Formula	Symmetry	Case	Theory	Remark	CBM effective mass [m0]
hexagonal CaHfO3	P63/mmc	-	r²SCAN	-	0.58
orthorhombic Ba2HgS3	Pnma	-	r2SCAN+rVV10	-	0.32
Sr3PbTi2O9	P-3m1	-	GGA-PBEsol	-	0.56
MgScNO	Pbcm	at 3 GPa	r²SCAN	-	0.66
orthorhombic ordered Mg0.5Zn0.5Se	Pmc21	-	GGA-PBEsol	-	0.14
C5H5Cl3Zr	P21/m	at 1.5 GPa	rVV10	-	1.76
Ba4CaTe5	R-3m	-	SCAN	-	0.38
monoclinic SrGe2I6	C2/m	+1% (001) biaxial strain	r2SCAN+rVV10	-	0.49
tetragonal SiS2	I4/mcm	using the SiSe2 cell parameters	PBEsol+D3(BJ)+SOC	-	0.84
Xe	P63/mmc	-	SG4	-	0.47
BeTe	F-43m	-0.8% biaxial strain in the (111) plane	LDA+SOC	-	0.35
monoclinic C26H8F4N4S2	P21/c	-	r²SCAN	doubtful	2.21
C8H32B6CrO2	P21/c	at 6 GPa	r2SCAN+rVV10	not the ground state; doubtful: the run may have ended in a false, metastable or unconverged electronic or spin state	8.86
tetragonal SrPbW2O8	I-4	-	GAM	-	1.37
monoclinic MgBi2O4	C2/m	using the CdBi2O4 cell parameters	r2SCAN+rVV10	doubtful	0.56
GaAl4BP6	Cm	+2% uniaxial strain along [010]	r²SCAN	-	0.37